TiBr4 adsorbed on bare Ir(111) (coverage 0.98 per nm², intact) was studied in rev-vdW-DF2 (remark: the same calculation in r2SCAN+rVV10 missed its lab check), where its adsorbate binding energy E_b (more negative = stronger binding) equals -2.39 eV. atomic F adsorbed on chlorinated monoclinic HfO2(-111), with 2.3 terminal Cl and 6.9 bridging Cl per nm² (coverage 0.76 per nm²) was studied in rev-vdW-DF2//r2SCAN+rVV10 (remark: not checked against measurements), where its adsorbate binding energy E_b (more negative = stronger binding) equals -3.43 eV and its E_ad referenced to 0.5 F2 equals -2.25 eV.